Calculated properties

When a (100) slab of ordered In<sub>0.5</sub>Ga<sub>0.5</sub>Sb (Pmn2<sub>1</sub>) (film 4.4 angstroms in thickness) is calculated with MACE-MPA-0+D3(BJ) (machine-learned potential), the surface energy is 0.5 J m⁻².

When a 2D sheet of Sn<sub>2</sub>WNbS<sub>8</sub> (Cm) (2-layer) is calculated with DFT-LDA, the calculated band gap is 0.0 eV.

When a (111) slab of alpha-tungsten (film 6.4 angstroms in thickness) is calculated with DFT (PBE), the density of electronic states g(E) within roughly 0.2 eV on either side of the Fermi level is 0.928 states/eV per atom.

When a sheet of Bi6SeS2Te6 is calculated with HSE06@PBE, the IP is 5.7 eV.

Measurements on bulk CdGeAs2 (I-42d) find a band gap of 0.53 eV (0 K). When a (110) slab of chalcopyrite cadmium germanium arsenide (I-42d) (film 4.2 angstroms in thickness) is calculated with DFT (PBEsol), the calculated minimum direct band gap is 0.990 eV.

When Y<sub>6</sub>O<sub>8</sub>Cl (P1) (far configuration) is calculated with CHGNet 0.3.0+D3(BJ) (machine-learned potential), the pair interaction energy (negative = attractive) is 1.871 eV.

We ran PET-MAD-S 1.6+D3(BJ) (machine-learned potential) on a 2D sheet of Zr<sub>2</sub>HfSe<sub>6</sub> (R-3) (4-layer) and found that its cleavage energy E<sub>cl</sub> is 0.3 J m⁻².

When a neutral Pb vacancy in Sn3PbTe4 (Pm-3m) (32-atom cell) is calculated with DFT (r2SCAN), the average outward displacement of the defect's nearest neighbors is -0.040 angstrom and the largest displacement of a host atom is 0.061 angstrom.